| Crystal | Symmetry | Functional | E$_{f}$ [eV atom⁻¹] |
|---|---|---|---|
| Bi4O5S | Pmn21 | r2SCAN+rVV10 | -1.17 |
| Eu$_{2}$NH$_{2}$ | No. 164 | r²SCAN | -0.84 |
| Ba$_{2}$CuP$_{2}$O$_{8}$ | No. 12 | r²SCAN | -2.68 |
| Ta$_{2}$FeO$_{6}$ | No. 70 | GGA-PBE | -2.40 |
| Ga$_{5}$Zn$_{5}$Ba$_{6}$Si$_{2}$ | No. 187 | r²SCAN | -0.41 |
| Be$_{2}$BaP$_{2}$ | No. 139 | HSE | -0.83 |
| LuNaO$_{2}$ | No. 194 | GGA-PBE | -2.76 |
| PdFeOCl$_{3}$ | No. 11 | HSE | -1.08 |
| MgV2O5 | Cmcm | r2SCAN+rVV10 | -2.75 |
| ZnPtC$_{2}$N$_{2}$ | No. 139 | r²SCAN | 0.22 |
| Pa$_{2}$N$_{2}$Po | No. 139 | r²SCAN | -1.70 |
| PbRbF$_{3}$ | No. 33 | r²SCAN | -2.69 |